According to rev-vdW-DF2, CHC* → C2* + H* on Ru(10-11) (remark: not checked against measurements) has a reaction energy relative to isolated adsorbed species, without coadsorbate interactions of 0.40 eV. At the ωB97M-V//r²SCAN+rVV10 level, the reaction Ru(chd)(CO)3 → Ru(chd)(CO)2* + CO (Ru(chd)(CO)3 = tricarbonyl(1,3-cyclohexadiene)ruthenium) on hydroxylated monoclinic ZrO2(-111), with 4.5 bridging OH per nm² (1.33 nm² cell) (remark: not checked against measurements) shows a final-state energy with products adsorbed, relative to reactants at infinite separation of -0.24 eV, a ΔE, separated reactants → separated products of 0.02 eV and an E_des of the gaseous product of 0.26 eV. According to r²SCAN+rVV10, the reaction Si-Si + HF → Si-F + H-Si of one molecule with one Si-Si bond in amorphous hydrogenated silicon-rich nitride (SiN:H) with 13 atomic percent hydrogen (simulation cell Si52N56H16) (average of 3 typical bonds) (remark: this method missed its lab check on reaction energies; the glass is a bond-switching model; many such bonds gave no path) has a product-state energy with the free molecule plus empty glass as the zero of energy (negative = more stable) of -0.93 eV. At the optB88-vdW//rev-vdW-DF2 level, the reaction O3* → O2* + O* on Ni(111) (remark: not checked against measurements; a stray imaginary mode, so a lower structure may lie near) shows a reaction energy relative to isolated adsorbed species, without coadsorbate interactions of -2.51 eV. According to optB88-vdW//rev-vdW-DF2, NO(ads) → N(ads) + O(ads) on RuSi(110) (CsCl type, Ru/Si termination) (remark: not checked against measurements) has a reaction energy relative to isolated adsorbed species, without coadsorbate interactions of -1.77 eV. According to r²SCAN+rVV10, the reaction SiH3* → SiH2* + H* (decomposition of an adsorbed fragment; the group's H moves to a surface Si atom that is three or more bonds from its site, and its Si atom bonds to a surface Si atom that is two bonds from its site) at the two atoms of one dimer (Si-SiH3 and Si-H) on Si(001)-2×1 surface with a single subsurface C atom beneath the reactive site, otherwise clean (2.36 nm² supercell) (remark: not checked against measurements) has a ΔEr (product at best site found) of -1.46 eV. At the rev-vdW-DF2 level, CH2CN* + O* → CHCN* + OH* on Mo(110) (remark: not checked against measurements) shows a reaction energy relative to isolated adsorbed species, without coadsorbate interactions of 0.84 eV. According to r²SCAN+rVV10//rev-vdW-DF2, the reaction Al(Cp)* → Al* + (Cp)* on Al-terminated θ-CuAl2(001) (remark: this method puts whole depositions too far uphill) has a reaction energy relative to isolated adsorbed species, without coadsorbate interactions of -0.28 eV. At the rev-vdW-DF2 on r²SCAN+rVV10 geometries level, the reaction Si-O + HF → Si-F + H-O of one molecule with one Si-O bond in organosilicate glass (SiCOH) with one methyl group to three Si (modelled as Si30C10O55H30) (at one 1.62 Å bond picked as typical, with the attacked Si bonded to 4 O, and the leaving O to 2 Si at an angle of 132° to the bond) (remark: the same calculation in r2SCAN+rVV10 missed its lab check on reaction energies; the glass is a bond-switching model) shows a product-state energy with the free molecule plus empty glass as the zero of energy (negative = more stable) of -0.03 eV. At the r²SCAN+rVV10 level, the reaction [S]* + Ru(EtCp)2 → EtCp* + [S]Ru(EtCp)* (Ru(EtCp)2 = bis(ethylcyclopentadienyl)ruthenium) at a full inhibitor layer of butanethiol (bound by BuSH → C4H9* + S* + ½ H2; 2.7 per nm²) on clean W(110) surface (surface cell area 1.48 nm²) (remark: not checked against measurements; a product has no bond to the surface, and might desorb) shows a final-state energy with products adsorbed, relative to reactants at infinite separation of 1.57 eV. According to RPBE//rev-vdW-DF2, the elementary step *ZnCl + *H → *Zn + *HCl over Co(0001) (remark: this method puts whole depositions too far uphill) has a reaction energy relative to isolated adsorbed species, without coadsorbate interactions of 1.74 eV. According to RPBE//rev-vdW-DF2, the reaction CH3C(CH2)(CH3)NH2* → CH3C(CH)(CH3)NH2* + H* on Cu(111) (remark: not checked against measurements) has a reaction energy relative to isolated adsorbed species, without coadsorbate interactions of 0.77 eV. According to HSE06-D3(BJ)//r²SCAN+rVV10, the reaction O-H* + Mo(NMe2)4 → O-Mo(NMe2)3* + HNMe2 (Mo(NMe2)4 = tetrakis(dimethylamido)molybdenum) on model SiOCH: methylated a-SiO2, 2.8 Si-CH3 nm⁻², 1.4 OH nm⁻² (surface cell area 1.45 nm²) (remark: not checked against measurements; one patch of a glass that a learned potential made; the slab may have a lower form) has a ΔE, separated reactants → separated products of -0.92 eV and a reaction energy from the separated reactants to the separated products, with the surface annealed of -0.99 eV. According to r²SCAN+rVV10//rev-vdW-DF2, the reaction iPr-amd* → CH3CH(CH3)NC(CH3)NC(CH3)CH3* + H* on Co/Si-terminated CoSi(100) (iPr-amd: N,N'-diisopropylacetamidinate) (remark: not checked against measurements; the slab's lower magnetic state isn't used) has a reaction energy relative to isolated adsorbed species, without coadsorbate interactions of 0.26 eV. At the RPBE//r²SCAN+rVV10 level, the reaction MoO2Cl2 → MoO2Cl* + Cl* on pristine Si–Co–Si trilayer-terminated CoSi2(111) (surface cell area 1.10 nm²) (remark: not checked against measurements; other bonds change too) shows a final-state energy with products adsorbed, relative to reactants at infinite separation of -1.03 eV. According to r²SCAN+rVV10, the reaction Si-O + HF → Si-F + H-O of one molecule with one Si-O bond in amorphous SiO2 with one OH group to six Si (modelled as Si36O75H6) (mean over 3 typical bonds) (remark: this method missed its lab check on reaction energies; the glass is a bond-switching model; at some sites the attacked bond doesn't fully break) has a product-state energy with the free molecule plus empty glass as the zero of energy (negative = more stable) of -0.03 eV. According to r²SCAN+rVV10//rev-vdW-DF2, Al(C2H5)3Cl* dissociation into Al(C2H5)2Cl* and C2H5* on the Al/Co-terminated CoAl(110) surface (remark: this method puts whole depositions too far uphill; the slab's lower magnetic state isn't used) has a reaction energy relative to isolated adsorbed species, without coadsorbate interactions of -0.58 eV. According to RPBE//rev-vdW-DF2, the loss of one F atom from adsorbed Rh(C2H5)F3 to the Al/Rh-terminated RhAl(110) surface, leaving Rh(C2H5)F2* and F* (remark: this method puts whole depositions too far uphill) has a reaction energy relative to isolated adsorbed species, without coadsorbate interactions of -0.46 eV. At the optB88-vdW//rev-vdW-DF2 level, the reaction NiCp(NO)* → Ni(NO)* + (Cp)* on Al/Ni-terminated NiAl(110) (remark: this method puts whole depositions too far uphill) shows a reaction energy relative to isolated adsorbed species, without coadsorbate interactions of 1.36 eV. According to r²SCAN+rVV10//rev-vdW-DF2, the reaction AlH(N(CH3)3)* → Al(N(CH3)3)* + H* on Rh(111) (remark: this method puts whole depositions too far uphill; the slab's lower magnetic state isn't used) has a reaction energy relative to isolated adsorbed species, without coadsorbate interactions of -0.06 eV. At the ωB97M-V//r²SCAN+rVV10 level, the reaction O-H* + Ru(EtCp)2 → O-Ru(EtCp)* + EtCpH (Ru(EtCp)2 = bis(ethylcyclopentadienyl)ruthenium) at a full inhibitor layer of 3-hexyne (bound by hexyne + H* → C6H11*; 2.5 per nm²), less one molecule per cell, on amorphous HfO2 with 6.7×10¹⁴ OH/cm² (surface cell area 1.19 nm²) (remark: not checked against measurements; one patch of a glass that a learned potential made) shows a final-state energy with products adsorbed, relative to reactants at infinite separation of 1.39 eV and a ΔE, separated reactants → separated products of 2.03 eV. According to rev-vdW-DF2 on r²SCAN+rVV10 geometries, the reaction B-O + H2O → B-OH + H-O of one molecule with one B-O bond in BSG (Si30B8O72, B:Si = 4:15) (average of 3 typical bonds) (remark: the same calculation in r2SCAN+rVV10 missed its lab check on reaction energies; the glass is a bond-switching model) has a product-state energy with the free molecule plus empty glass as the zero of energy (negative = more stable) of -0.22 eV. At the optB88-vdW//rev-vdW-DF2 level, splitting off of C from adsorbed CHCHCHC, leaving adsorbed CHCHCH, on Si-terminated tetragonal WSi2(112) (remark: not checked against measurements; the surface itself rearranges) shows a reaction energy relative to isolated adsorbed species, without coadsorbate interactions of 0.87 eV. At the RPBE//rev-vdW-DF2 level, the reaction cyclo[CH(SiI)CHCHCHCH]* → cyclo[CH(Si)CHCHCHCH]* + I* on Si-terminated tetragonal MoSi2(112) (remark: not checked against measurements) shows a reaction energy relative to isolated adsorbed species, without coadsorbate interactions of -0.25 eV.